Formula & Symmetry & Theory & min. optical phonon freq. at Γ (imag. as negative) [1/cm] \\
\hline
Mg$_{2}$V$_{3}$O$_{8}$ & C2/m & PET-OMat-S (machine-learned potential) & 167.4 \\